With r2SCAN meta-GGA, we obtain for BaCaTi2O6 in Pmm2 a V/N of 12.3 Å³ per atom. With r2SCAN meta-GGA, we obtain for Ag3PS4 in I-42m a formation energy from the elements of -0.26 eV/atom. With DFT-LDA, we obtain for P3-NaVS$_2$ (remark: not the ground state; doubtful: it includes the strain energy of another functional's geometry) a formation energy from the elements of -1.10 eV/atom. Calculations on lithium sulfide in P6$_3$/mmc with PBEsol+D3(BJ) yield a modulus of rigidity (Hill average) of 27.49 GPa, an E$_{VRH}$ of 68.57 GPa, a ΔE (vs. Fm$\bar{3}$m phase) of 180.2 meV per atom, a Poisson's ratio (Hill) of 0.247 and a polycrystalline longitudinal sound velocity of 6.892 km s⁻¹. With r2SCAN meta-GGA, we obtain for Hf$_4$TeS in P$\bar{6}$m2 (P$\bar{6}$m2 site ordering, fraction of unlike pairs = 50%) a density of states N(E) averaged over approximately E$_F$ ± 0.4 eV of 0.414 states/eV per atom and a relative energy vs. the P$\bar{6}$m2 ordering with 0% heteroatomic pairs of 43.10 meV per atom. As measured, LiAlO2 (γ, P41212) has a formation enthalpy of -1188.7 kJ/mol (298.15 K, solution calorimetry). Calculations on lithium aluminate in I$\bar{4}$2d with N12 yield a formation energy from the elements of -2.68 eV/atom. Calculations on CoRhNi$_4$Al$_8$ in P2/m with DFT-LDA yield a density of states N(E) averaged over approximately E$_F$ ± 0.4 eV of 0.264 states/eV per atom. Calculations on HfMnCoSn in F$\bar{4}$3m with HSE06 hybrid DFT yield a computed direct gap E$_g$,dir of 1.385 eV, a modulus of rigidity (Hill average) of 127.6 GPa, an E$_{VRH}$ of 312.0 GPa, a c$_{11}$ of 351.2 GPa, a c$_{12}$ of 105.9 GPa and a c$_{44}$ of 131.0 GPa. Calculations on KLaSe2 in R-3m (on the lattice of KSmSe2) with HSE06 hybrid DFT yield a computed direct gap E$_g$,dir of 3.230 eV. With WC, we obtain for MnCo in P4/mmm (remark: not the ground state) a net magnetic moment μ of 0.42 μ_B/atom. Calculations on Co$_3$Cu$_3$Sn$_2$ in Pmmm with DFT (PBEsol) yield a density of states N(E) averaged over approximately E$_F$ ± 0.2 eV of 0.964 states/eV per atom, a near-E$_F$ spin polarization of -43.85 %, a modulus of rigidity (Hill average) of 57.65 GPa, an E$_{VRH}$ of 155.2 GPa, a maximum local spin moment of 0.804 Bohr magnetons and a Poisson's ratio (Hill) of 0.346. In experiments on Si (Cmcm), the band gap is 1.3 eV (open-framework Si24, quasidirect). With SCC-DFTB (tight binding), we obtain for open-framework Si (Si24) in Cmcm a computed band gap of 1.54 eV.